DFT results

DFT-r2SCAN predicts that MgBeS2 (I-42d) has a m*_DOS,e of 0.41 m_e, a hole DOS mass of 1.53 m_e, a minimum energy separation to the next conduction band for states near the CBM of 1.13 eV, a minimum directional electron effective mass of 0.39 m_e, a m*_e along the heaviest axis of 0.49 m_e and an absolute CBM offset between spin channels of 0.00 eV.

r²SCAN+rVV10 gives K2TeO3 (potassium tellurite) (P-3) a m*_DOS,e of 1.91 m_e, a hole DOS mass of 2.93 m_e, a minimum energy separation to the next conduction band for states near the CBM of 0.76 eV, a minimum directional electron effective mass of 1.09 m_e, a m*_e along the heaviest axis of 1.71 m_e and an absolute CBM offset between spin channels of 0.00 eV.

a calculation of effective masses (r²SCAN on HSE06's structure, without spin-orbit coupling) gives SiC (silicon carbide) (P4_2/mnm) a m*_DOS,e of 0.58 m_e, a hole DOS mass of 1.82 m_e, a direction-averaged hole mass of 0.62 m_e, a minimum energy separation to the next conduction band for states near the CBM of 2.35 eV, a minimum directional electron effective mass of 0.34 m_e and a m*_e along the heaviest axis of 0.45 m_e. As measured, SiC (phase not stated) has an electron mass of 0.6 m_e. As measured, SiC (α, P63mc) has a hole mass of 1 m_e (weighted average).

DFT-r2SCAN predicts that w-boron nitride (P6_3mc) has a m*_DOS,e of 0.67 m_e, a hole DOS mass of 1.49 m_e, a minimum directional electron effective mass of 0.30 m_e, a m*_e along the heaviest axis of 0.50 m_e, an absolute CBM offset between spin channels of 0.00 eV and a minimum splitting between the top two valence bands near the VBM of 0.00 eV.

DFT-r2SCAN gives LiCuAlBS4 (Pc) a m*_DOS,e of 1.49 m_e, a hole DOS mass of 5.33 m_e, a minimum energy separation to the next conduction band for states near the CBM of 0.46 eV, a minimum directional electron effective mass of 0.62 m_e, a m*_e along the heaviest axis of 4.45 m_e and an absolute CBM offset between spin channels of 0.00 eV.